Simulation summary

Q: What does r2SCAN give for an O atom (neighbours Ga at 1.81 Å (which has 4 O), Ga at 1.83 Å (4 O), Ga at 2.04 Å (4 O); 2.42 Å from the defect) at an O vacancy holding two H (charge 0; as two H on metals; the missing O was bonded to 1 In and 2 Ga; nearest metals Ga at 2.0 Å, Ga at 2.2 Å, In at 2.3 Å, Ga at 2.8 Å and Ga at 3.5 Å) in amorphous In-Ga oxide (In:Ga = 1:2) (remark: such values missed their lab check; a learned potential made the glass)?
A: The NQCC C_Q for ¹⁷O is 5.91 MHz and the η (EFG) is 0.63.

Task: estimate the LAK on r²SCAN geometries result for an O atom (bonded to 1 Ga and 2 Zn; 2.60 Å from the defect) at interstitial H (charge -1; as a hydroxyl; nearest metals Zn at 2.4 Å, Zn at 2.5 Å, Ga at 2.6 Å, Ga at 2.7 Å and Zn at 2.7 Å) in amorphous Ga-Zn oxide (Ga:Zn = 1:1) (remark: such values missed their lab check; a learned potential made the glass; metals trap two of the electrons; includes a lasting rearrangement of the glass; the sign means little, as η is near 1).
Answer: NQCC C_Q for ¹⁷O -3.90 MHz

Q: What does LAK on r²SCAN geometries give for an O atom (bonded to 3 In and 1 Zn; 2.69 Å from the defect) at interstitial H (charge -1; as a hydroxyl; nearest metals Ga at 2.3 Å, Zn at 2.6 Å, In at 2.7 Å, Ga at 2.8 Å and In at 2.8 Å) in amorphous In-Ga-Zn oxide (In:Ga:Zn = 3:1:2) (remark: such values missed their lab check; a learned potential made the glass; it may ionize in a larger cell; metals trap two of the electrons, and in HSE06 such forms are almost never as stable as charge +1)?
A: The NQCC C_Q for ¹⁷O is -3.14 MHz.

Task: estimate the r2SCAN result for an O atom (bonded to 4 In; 3.64 Å from the defect) at an O vacancy (charge 0; the missing O was bonded to 4 In; nearest metals In at 1.9 Å, In at 2.1 Å, In at 2.3 Å, In at 2.8 Å and In at 3.9 Å) in amorphous In2O3 (a-In2O3) (remark: such values missed their lab check; a learned potential made the glass; the structure isn't a minimum in HSE06; it may ionize in a larger cell).
Answer: NQCC C_Q for ¹⁷O 2.14 MHz and η (EFG) 0.46